Calculated properties

NiMg15O16 in P4/mmm / r2SCAN+U / free path beyond which half of the heat is carried at 300 K by the Boltzmann equation in r2SCAN+U: 206.9 nm / share of the heat-carrying phonons' scattering that is by four-phonon collisions at 300 K by the Boltzmann equation in r2SCAN+U: 4.6 % / rise in the lattice thermal conductivity in r2SCAN+U at 300 K with one isotope of each element: 5.9 %
Hf3NdS6 in I4_1/amd, anion: S / r2SCAN+rVV10 / energy of hydrolysis to H2S: -1.73 eV per H₂O
Si3As2O9 in P-62c / r2SCAN / theoretical least direct gap: 5.42 eV
SbBr4 in Fd-3m / G0W0@r2SCAN / narrowing of the bands at the Fermi level by G0W0 from r2SCAN: -2 % / occupied bandwidth by G0W0 from r2SCAN: 1.14 eV / quasiparticle weight Z at the Fermi level by G0W0 from r2SCAN: 0.55
Al4CuLi(113) surface in P4/mmm / r2SCAN / surface energy: 1.09 J/m2
Sc3S4 in Cmmm / r2SCAN / theoretical band gap: 0.00 eV
In6Cu3TlGeSe13 in R3 / an optimally tuned hybrid (PBE-based) / tuned share of exact exchange at short range: 30.9 % / spread of the Wannier function that it's tuned on: 2.60 Å²
ZnCu2SiTeS3 in Cm / HSE06 / theoretical band gap: 1.85 eV